{"compound": "VRhGa", "space_group": "P6̄2m", "method": "r2SCAN meta-GGA", "V 3d contribution to N(EF) in states per eV per V atom": 0.36, "Rh 4d contribution to N(EF) in states per eV per Rh atom": 0.13, "Ga 4s contribution to N(EF) in states per eV per Ga atom": 0.004, "Ga 4p contribution to N(EF) in states per eV per Ga atom": 0.098}